DFT results

When the etch step (*O)3Si(OCH3) + HF(g) + HF(g) → (*O)2SiF(OCH3) + *OH + HF(g) (HF breaking the Si-O back bond, with a second HF as the proton's relay) on α-cristobalite SiO2(101) with a surface OCH3 density of 4.9 nm⁻² (1.63 nm² supercell) is calculated with transition-state theory on HSE06-D3(BJ)//r²SCAN+rVV10 with a ωB97M-V cluster correction (remark: r2SCAN+rVV10 missed its lab check on barriers; the products lie above the transition state), the decadic logarithm of the barrier-crossing rate constant in s⁻¹ from the adsorbed state at 25 °C is -9.5, the decadic logarithm of the barrier-crossing rate constant in s⁻¹ from the adsorbed state at 250 °C is -0.8 and the decadic logarithm of the barrier-crossing rate constant in s⁻¹ from the adsorbed state at 600 °C is 3.8.